Crystal; Functional; Remark; Average Born effective charge of Ge [e]; Average Born effective charge of In [e]; Average Born effective charge of Se [e]
amorphous In6Ge5Se89; r2SCAN+rVV10; a learned potential made the glass; 2.49; 2.74; -0.33